We ran r²SCAN+rVV10 on hydroxylated monoclinic HfO2(-111) with 2.3 terminal OH, 2.3 bridging OH and 2.3 H2O per nm², with ClF3 adsorbed (molecular adsorption, coverage 0.76 nm⁻²) (remark: partly dissociated, with a bond stretched by over 18%) and found that its shortest F_ads–Hf_surf bond distance is 2.10 Å, its shortest Cl_ads–O_surf bond distance is 1.85 Å, its shortest hydrogen bond donated by surface O-H groups, H···F distance is 1.91 Å and its largest change in d(Cl–F) from the free to the adsorbed molecule is 0.454 Å.